| formula | symmetry | system | theory | remark | electron work function [eV] |
|---|---|---|---|---|---|
| Zr4NiCu (100) surface | I422 | 13.1 Å thick | DFT (PBEsol) | - | 3.2 |
| CaPd4In2 | - | (100) surface slab, ca. 12 Å thick, in the ordered crystal's own setting | DFT (PBEsol) | - | 3.6 |
| AgF | P63/mmc | (10-10) surface, 10.6 Å film | DFT (PBEsol) | - | 5.6 |
| Ag3O4 (010) surface | P2_1/c | 9.2 Å thick | DFT (PBEsol) | - | 6.1 |
| Li3YAs2 | - | (10-10) surface slab, thickness t ≈ 11 Å (ordered-cell indices), In substitution at the outermost Li sites | DFT (PBEsol) | - | 4.8 |
| VSn2 | - | (0001) surface slab, thickness of about 7 Å, with substitution of the outermost Sn by Pb | WC | - | 3.8 |
| Mg5LaY2 (100) surface | I4/mmm | 13.2 Å thick | HISS | - | 3.5 |
| alpha-Nb3Br8 | - | ultrathin sheet, 1-layer-thick film | r2SCAN+D3(BJ)-ATM | doubtful | 4.5 |
| ScNbSi (100) surface | I4/mmm | 7.7 Å thick | hybrid DFT (HSE06) | - | 3.5 |
| Hf2N2Se (100) surface | Immm | 5.3 Å thick | DFT (PBEsol) | - | 4.4 |
| Hf4O (010) surface | Fdd2 | 13.9 Å thick | DFT (PBEsol) | - | 3.5 |
| BaPt4Si4 (100) surface | I4/m | 12.7 Å thick | hybrid DFT (HSE06) | - | 4.2 |
| La5Ag4Al | P4/mmm | (101) surface, 11.0 Å film | HISS | - | 3.0 |
| SrCa2Au3 (101) surface | P4/mmm | 3.4 Å thick | WC | - | 1.9 |
| AuAg (001) surface | Imma | 10.1 Å thick | MS-B86bl | doubtful | 4.5 |
| Ti3WRu4 (11-20) surface | R-3m | 8.6 Å thick | DFT (r2SCAN) | - | 4.6 |
| Sc2N | - | (001) surface slab, thickness of about 7 Å, with substitution of the outermost Sc by Ga | DFT (PBEsol) | - | 3.2 |
| CoMnS3 | P21/m | (100) surface, 11.3 Å film | hybrid DFT (HSE06) | doubtful | 5.8 |
| Ti2Ta2C3 (001) surface | C2/m | 10.4 Å thick | r2SCAN+SOC | - | 3.2 |
| LaSb (110) surface | P4/mmm | 8.8 Å thick | MGGAC | - | 3.4 |
| NbIr4Al5 | P4/mmm | (110) surface, 4.2 Å film | DFT (r2SCAN) | - | 4.8 |
| SrNiCuSi (11-20) surface | R3m | 4.0 Å thick | DFT (r2SCAN) | - | 3.3 |
| ZrTi2In5 (100) surface | I4/mmm | 4.3 Å thick | hybrid DFT (HSE06) | - | 3.9 |
| Sn3CuO4 | - | ultrathin sheet | MS-B86bl | doubtful | 4.5 |
| Ca3ZnAl3Sn2 | P-62m | (10-10) surface, 12.6 Å film | SCAN+rVV10 | - | 3.1 |
| Au4Al3 (110) surface | I4/mmm | 9.8 Å thick | DFT (PBEsol) | - | 4.7 |
| Li2CdTl | F-43m | (110) surface, 4.8 Å film | DFT (PBEsol) | doubtful | 3.7 |
| Nb6Mn5Ru (001) surface | Immm | 6.5 Å thick | PBEsol+SOC | - | 4.5 |
| Sc5CuZn4 (101) surface | P4/mmm | 9.6 Å thick | DFT (LDA) | - | 3.7 |
| IrCo2AgAl4 (11-20) surface | R-3m | 8.4 Å thick | hybrid DFT (HSE06) | - | 4.9 |
| Ti2CoCu (110) surface | Fm-3m | 4.2 Å thick | vdW-DF3-opt2 | - | 4.2 |
| Fe3Co4 | - | (001) film, about 10 Å thick ({100} on the underlying cubic axes), with Pd for the outermost Co | WC | - | 4.8 |